First-principles data

Al8Mo3 (C2/m), Al vacancy, the 4i Al site whose nearest neighbor is Al at 2.65 Å, cell with β = 101° by r2SCAN + defect scattering theory (remark: not checked against measurements; only the initial slope, as a whole at.% may add far less; may not be converged with the cell's size) => average residual resistivity per at.% over crystal directions, dilute limit 3600 μΩ cm per at.%, residual resistivity increase per at.% of defects along [100], dilute limit 2980 μΩ cm per at.%, dρ_0,b/dc (c → 0) 5360 μΩ cm per at.%, specific residual resistivity along the c axis (dilute limit) 2750 μΩ cm per at.%
Al3Sc (Pm-3m), off-center S on the Sc site by LAK + defect scattering theory (remark: not checked against measurements) => Δρ0/c in the dilute limit 21.5 μΩ cm per at.%
TiSi2 (Cmcm), Ti vacancy by PBEsol + defect scattering theory (remark: not checked against measurements) => average residual resistivity per at.% over crystal directions, dilute limit 80.1 μΩ cm per at.%
W (Im-3m), Li on W's site by PBEsol + defect scattering theory (remark: spin-orbit coupling would change it) => Δρ0/c in the dilute limit 6.03 μΩ cm per at.%